## 6-cation-layer rutile (P42/mnm) TiO2(110) slab in vacuum, 2×1, no adsorbates, 1 Sr_Ti + 1 V_O / 38 Å², dopants in the outermost cation layer
LDA on r²SCAN+rVV10 geometries results
remark: not checked against measurements
solution energy (taking up rock-salt SrO and giving off rutile TiO2): -0.656 eV per Sr
vacuum-level step change ΔΔE_vac (doped minus undoped, dopant side minus opposite side): -1.07 eV